First-principles data

Calculations on MnPdCuGe2 (No. 119) with LDA yield a density of states within about 0.2 eV of the Fermi level of 0.402 states/eV per atom, a spin polarisation near the Fermi level of -5.55 % and a largest spin moment on one atom of 3.391 μB.
Calculations on Ta2Mo2CN3 (No. 6) with HSE (remark: doubtful: the k-mesh, or the interpolation on it, may be too coarse) yield a density of states within about 0.2 eV of the Fermi level of 0.193 states/eV per atom.
With HSE06+D3, we obtain for CClN (Pmmn) (at 6 GPa) a calculated smallest direct gap of 7.024 eV.
With MS2, we obtain for yttrium platinum borocarbide (No. 139) a formation energy of -0.62 eV/atom.
Calculations on Mg2FeH6 (Fm-3m) with GGA-PBEsol yield a shear modulus (Hill average) of 65.17 GPa, a Young's modulus (Hill average) of 155.6 GPa, an elastic constant C11 of 173.6 GPa, an elastic constant C12 of 40.09 GPa and an elastic constant C44 of 64.12 GPa.
Calculations on Mg5HgO6 (No. 187) with mBJ yield an onset of strong absorption (10 per μm) of 6.191 eV, a reflectance at 589 nm of 5.638 %, a refractive index at 589 nm of 1.611, an extinction coefficient at 589 nm of 0.107, a refractive index at 193 nm of 1.804 and an extinction coefficient at 193 nm of 0.208.
Calculations on B2NP (R3m) with TPSS (remark: doubtful: it includes the strain energy of another functional's geometry) yield a formation energy of -0.25 eV/atom.
With MACE-MPA-0 (machine-learned potential), we obtain for double perovskite LiLa2NbO6 a volume of 13.3 Å³/atom.